Q: What does DFT-PBEsol give for PtPdGeSi (No. 31) (+2% uniaxial strain along [001])?
A: The near-Fermi-level density of states (DOS, window half-width ≈ 0.2 eV) is 0.258 states/eV per atom.

Task: estimate the DFT-PBEsol result for GeSi3 (P3m1) (at 0.5 GPa).
Answer: volume change -0.555 %

Task: estimate the DFT-r2SCAN result for ordered In0.5Ga1.5NAs (No. 6).
Answer: near-Fermi-level density of states (DOS, window half-width ≈ 0.2 eV) 0.094 states/eV per atom

Task: estimate the DFT-PBE result for WZ indium phosphide.
Answer: lowest zone-center optical phonon frequency (negative if imaginary) 52.11 cm-1

Task: estimate the DFT-PBE result for GaBAsSb (R3m).
Answer: density ρ 5.455 g cm⁻³, average nearest-neighbor distance 2.246 angstrom, a-axis lattice constant 3.889 angstrom, cell length c 19.33 angstrom and B-site bond length averaged over the 4 nearest neighbours 2.295 angstrom

Task: estimate the DFT-PBE result for Ni2PdSn (No. 225) (on the lattice of Ni2CuSn).
Answer: magnetic moment per atom 0.00 μB/atom

Task: estimate the LAK result for NiPdSi2 (No. 4).
Answer: near-Fermi-level density of states (DOS, window half-width ≈ 0.2 eV) 0.265 states/eV per atom

Q: What does DFT-PBEsol give for zinc-blende niobium nitride (remark: doubtful: it includes the strain energy of another functional's geometry)?
A: The ΔE relative to the B1 phase is 328.7 meV atom⁻¹.

Task: estimate the DFT-PBEsol result for NaTlZn2H6 (No. 123) (at 5 GPa).
Answer: V/N 9.7 Å^3/atom

Q: What does DFT-r2SCAN give for Fe2SbTe (No. 187) (+0.8% uniaxial strain along [0001])?
A: The near-Fermi-level density of states (DOS, window half-width ≈ 0.2 eV) is 0.915 states/eV per atom, the mean Fermi velocity ⟨vF⟩ is 2.705 10⁵ m/s, the spin polarization near the Fermi level is -38.01 % and the maximum site-projected spin moment is 1.960 μB.

Task: estimate the DFT-PBE result for HgZnTe2 (P63mc).
Answer: lowest zone-center optical phonon frequency (negative if imaginary) 19.61 cm-1

Task: estimate the DFT-PBE result for Ca2RhVO6 (No. 123).
Answer: V/N 11.5 Å^3/atom